formula; symmetry; case; functional; remark; result; observed
CaMg3; P63/mmc; Hf substituting for Ca, 1 in 12; DFT-r2SCAN; -; "length of lattice vector a 6.794 angstrom; unit cell dimension c 5.269 angstrom; mean distance between the dopant and its 12 nearest neighbours 3.212 angstrom; relative change in volume per atom -2.001 %"; -
Ag3PTe4; Pmn21; -; DFT-HSE06; -; "length of lattice vector a 8.796 angstrom; unit-cell parameter b 7.643 angstrom; unit cell dimension c 7.309 angstrom; density ρ 5.846 g/cc; average nearest-neighbor distance 2.589 angstrom; shortest interatomic distance 2.466 angstrom"; -
orthorhombic CuLaO₃; No. 40; point defect Nd(La), site fraction 1/6; DFT-PBEsol; -; "length of lattice vector a 5.388 angstrom; unit-cell parameter b 12.60 angstrom; unit cell dimension c 3.948 angstrom; mean distance between the dopant and its 8 nearest neighbours 2.389 angstrom; relative change in volume per atom -1.673 %"; -
orthorhombic Cu₁₀ScZr; No. 47; -; DFT-r2SCAN; -; "length of lattice vector a 4.056 angstrom; unit-cell parameter b 4.831 angstrom; unit cell dimension c 8.354 angstrom"; -
L10 FeNi; -; -; DFT-PBEsol; -; "length of lattice vector a 2.473 angstrom; unit cell dimension c 3.523 angstrom"; a = 2.533, c = 3.582 Å (tetrataenite, tetraauricupride type, primitive tetragonal cell, Z=1)
monoclinic BW; No. 15; point defect In(W), site fraction 1/14; DFT-r2SCAN; -; "length of lattice vector a 3.199 angstrom; unit-cell parameter b 8.505 angstrom; unit cell dimension c 3.090 angstrom; mean distance between the dopant and its 7 nearest neighbours 2.462 angstrom; relative change in volume per atom 1.619 %"; -
rhombohedral SbSc₂Se; No. 166; -; DFT-r2SCAN; -; "length of lattice vector a 4.000 angstrom; unit cell dimension c 19.79 angstrom"; -
K2SnHfSe4; P2/m; Sb substituting for Sn, 1 in 4; DFT-r2SCAN; -; "length of lattice vector a 7.320 angstrom; unit-cell parameter b 4.059 angstrom; unit cell dimension c 7.854 angstrom; mean distance between the dopant and its 6 nearest neighbours 2.868 angstrom; relative change in volume per atom -0.831 %"; -
tetragonal HfO₄Si; No. 141; point defect Ag(Hf), site fraction 1/6; DFT-r2SCAN; -; "length of lattice vector a 6.559 angstrom; unit cell dimension c 6.027 angstrom; mean distance between the dopant and its 8 nearest neighbours 2.297 angstrom; relative change in volume per atom 1.134 %"; -
triclinic P₂PtSi₃; No. 1; point defect B(Si) (site 1 of 6), 5.56% B substitution; DFT-r2SCAN; -; "length of lattice vector a 4.819 angstrom; unit-cell parameter b 5.490 angstrom; unit cell dimension c 8.043 angstrom; mean distance between the dopant and its 4 nearest neighbours 2.099 angstrom; relative change in volume per atom -1.882 %"; -
orthorhombic GeSi₁₁; No. 21; point defect Sn(Ge), site fraction 1/4; DFT-r2SCAN; -; "length of lattice vector a 5.478 angstrom; unit-cell parameter b 16.43 angstrom; unit cell dimension c 5.479 angstrom; mean distance between the dopant and its 4 nearest neighbours 2.540 angstrom; relative change in volume per atom 0.994 %"; -
hexagonal BCo₄U; No. 191; -; DFT-PBEsol; doubtful; "length of lattice vector a 4.799 angstrom; unit cell dimension c 6.851 angstrom"; -
rhombohedral S₃Sb₂Sc₂Se₃; No. 160; point defect N(S) (site 1 of 3), site fraction 1/12; r²SCAN+D3(BJ); -; "length of lattice vector a 3.840 angstrom; unit cell dimension c 55.35 angstrom; mean distance between the dopant and its 3 nearest neighbours 2.020 angstrom; relative change in volume per atom -1.975 %"; -
half-Heusler GePtTi; -; point defect Ir(Ge), site fraction 1/8; DFT-r2SCAN; -; "length of lattice vector a 5.964 angstrom; mean distance between the dopant and its 4 nearest neighbours 2.658 angstrom; relative change in volume per atom 0.713 %"; -
rhombohedral AlO₆ScZn₃; No. 160; point defect Ga(Zn) (site 2 of 3), site fraction 1/12; DFT-r2SCAN; -; "length of lattice vector a 3.217 angstrom; unit cell dimension c 41.36 angstrom; mean distance between the dopant and its 4 nearest neighbours 1.887 angstrom; relative change in volume per atom 0.584 %"; -
monoclinic Al₂Sn₄Sr₃; No. 12; -; DFT-r2SCAN; -; "length of lattice vector a 13.21 angstrom; unit-cell parameter b 4.520 angstrom; unit cell dimension c 9.515 angstrom; density ρ 4.915 g/cc; average nearest-neighbor distance 2.961 angstrom; lattice angle β of the conventional cell 109.7 deg"; -
tetragonal Co₂Ga₂Sr; No. 129; -; DFT-PBEsol; -; "length of lattice vector a 4.164 angstrom; unit cell dimension c 9.723 angstrom; density ρ 6.795 g/cc; average nearest-neighbor distance 2.541 angstrom; shortest interatomic distance 2.381 angstrom"; -
ScTi3Fe8; R3m; Al substituting for Fe (site 1 of 4), 1 in 24; DFT-r2SCAN; doubtful; "length of lattice vector a 4.879 angstrom; unit cell dimension c 23.92 angstrom; mean distance between the dopant and its 6 nearest neighbours 2.496 angstrom; relative change in volume per atom 0.634 %"; -
orthorhombic AlGeO₅Y; No. 55; -; DFT-r2SCAN; -; "length of lattice vector a 7.242 angstrom; unit-cell parameter b 8.335 angstrom; unit cell dimension c 5.611 angstrom"; -
tetragonal BiMnNa; No. 129; point defect Sn(Bi), site fraction 1/8; DFT-PBEsol; -; "length of lattice vector a 4.355 angstrom; unit cell dimension c 7.653 angstrom; mean distance between the dopant and its 4 nearest neighbours 2.708 angstrom; relative change in volume per atom -1.154 %"; -
rhombohedral Au₄CuMg₂Sn; No. 166; -; DFT-r2SCAN; -; "length of lattice vector a 4.579 angstrom; unit cell dimension c 23.21 angstrom; density ρ 12.04 g/cc; average nearest-neighbor distance 2.710 angstrom; shortest interatomic distance 2.677 angstrom"; -
orthorhombic NbTa₁₁; No. 65; -; DFT-r2SCAN; -; "length of lattice vector a 4.668 angstrom; unit-cell parameter b 14.01 angstrom; unit cell dimension c 6.623 angstrom"; -
tetragonal AlNb₂Sb₃; No. 115; -; DFT-r2SCAN; -; "length of lattice vector a 3.834 angstrom; unit cell dimension c 8.363 angstrom"; -
monoclinic BrI₂PZn₃; No. 6; point defect Ga(Zn) (site 3 of 3), site fraction 1/12; DFT-r2SCAN; -; "length of lattice vector a 6.885 angstrom; unit-cell parameter b 4.068 angstrom; unit cell dimension c 7.259 angstrom; mean distance between the dopant and its 2 nearest neighbours 2.384 angstrom; relative change in volume per atom 1.685 %"; -